Calculated properties

amorphous Y₂O₃ network, reaction Y-O + HCl → Y-Cl + H-O of one molecule with one Y-O bond, at one 2.19 Å bond picked for a low transition state, with the attacked Y bonded to 6 O, and the leaving O to 3 Y at angles of 113° and 124° to the bond
functional: r²SCAN+rVV10
remark: this method missed its lab check on reaction energies; a learned potential made the glass; other bonds change too; the search is unsure in glasses with a metal; the molecule falls apart with no barrier; the attacked bond doesn't fully break
energy of reaction from the separated gas molecule and glass, negative when energetically favored: -1.22 eV

interface model 2 of SiO₂ on Si(001), Si dangling bond (backed by three Si, a centre of the Pb family) with added H near the interface, 1.3 Å into the Si from interface 2
functional: DFT-HSE06
remark: one site in one model; a lower structure may be missing; this method missed its lab check
energy change on passivation, with atoms exchanged with H₂ molecules and the Fermi level at the centre of the silicon band gap (negative if energy is released): -1.13 eV

reaction AlH3(N(CH3)3)* → AlH3* + N(CH3)3* on Al/Rh-terminated RhAl(110) precovered with 5.9 Cl per nm², 1.01 nm² cell
functional: harmonic transition-state theory on optB88-vdW//rev-vdW-DF2
remark: the same calculation in rev-vdW-DF2 missed its lab check on clean surfaces' barriers; the layer rearranges into a higher form than its reference, and a lower one may exist; the barrier may be too high, as the path starts above the reactants' lowest state; only an estimate, as no saddle converged; may be too fast, as any rise to the separated fragments isn't counted
log10 of the forward rate constant in s⁻¹ at 200 °C: 2.1
log10 of the forward rate constant in s⁻¹ at 300 °C: 4.2
log10 of the forward rate constant in s⁻¹ at 400 °C: 5.6

4H-SiC(0001), with one OH on each top Si atom, ordered monolayer of the aminosilane C15H35NSi (O-H* + R-SiMe2(NMe2) → O-SiMe2R* + HNMe2, R = undecyl)
functional: r²SCAN+rVV10 on rev-vdW-DF2 geometries
remark: not checked against measurements; on the hexagonally stacked one of this polytype's two terraces; a small difference, which magnifies errors
ΔE_rxn per additional molecule for a coverage change from 2.04 to 2.44 nm⁻² (exothermic if negative): -0.2 eV